First-principles data

Task: estimate the LAK result for B2 VRu.
Answer: density of states within about 0.2 eV of the Fermi level 1.490 states/eV per atom and mean Fermi velocity 3.088 10⁵ m/s

Task: estimate the HSE06 result for a 2D form of MnBi2Se2Te2.
Answer: calculated band gap 1.37 eV

Q: What does LDA give for Ba2ZrTe4 in I4/mmm, #139 (remark: doubtful)?
A: The density of states within about 0.2 eV of the Fermi level is 0.119 states/eV per atom.

Task: estimate the PET-OMat-S (machine-learned potential) result for Nb3AlN4 in P-6m2.
Answer: lowest optical phonon at the zone centre (negative if imaginary) 56.18 cm⁻¹

Q: What does LDA give for RuNi in R-3m, #166 ((0001) biaxial strain, ε = -0.8%)?
A: The lattice constant a is 2.549 Å, the lattice constant c is 12.38 Å, the density is 11.42 g/cm³, the mean distance to the nearest neighbour is 2.535 Å, the shortest distance from Ni to its first shell of neighbours is 2.535 Å and the longest distance from Ni to its first shell of neighbours is 2.549 Å.

Task: estimate the HSE06 result for a 2D form of Sn4N4Cl3Br.
Answer: calculated smallest direct gap 2.622 eV

Q: What does vdW-DF-C09 give for Cu3AsSe4 in I-42m?
A: The density of states within about 0.2 eV of the Fermi level is 0.412 states/eV per atom.

Q: What does PET-OMat-S (machine-learned potential) give for PtNiSn2 in P-3m1, #164?
A: The formation energy is -0.44 eV per atom.

Task: estimate the LDA result for WMo3S8 in P-6m2, #187 (+1.5% uniaxial deformation along [11-20]).
Answer: calculated band gap 0.70 eV

Q: What does PBE give for a 2D form of WMoO6 (uniaxially strained in-plane by -2%, normal to a shortest lattice vector)?
A: The hole mass (harmonic mean over directions) is 1.168 m_e, the energy relative to the unstrained cell is 4.056 meV/atom and the uniaxial stress, positive in tension is -3.424 N/m.

Q: What does PBE+SOC give for SrScB4C4 in P4/m, #83 (-3% [110] uniaxial strain, lateral dimensions fixed)?
A: The calculated band gap is 0.00 eV.

Q: What does MACE-MPA-0 (machine-learned potential) give for Ca2LaIrO6 in R-3, #148?
A: The bulk modulus is 119 GPa.

Task: estimate the PBEsol+U result for CdV2P4O14 in P-1, #2.
Answer: calculated band gap 1.38 eV

Q: What does r2SCAN+D3(BJ) give for Cu2SeBr2 in Pmmm, #47 (at p = 1 GPa)?
A: The longest distance from Se to its first shell of neighbours is 2.358 Å and the change in volume is -6.137 %.

Task: estimate the PBEsol result for Hg3Sb in Pmmm, #47.
Answer: volume 24.4 Å³ per atom

Q: What does PBE give for Al3S4 in Fd-3m (remark: doubtful: it includes the strain energy of another functional's geometry)?
A: The formation energy is -0.91 eV per atom.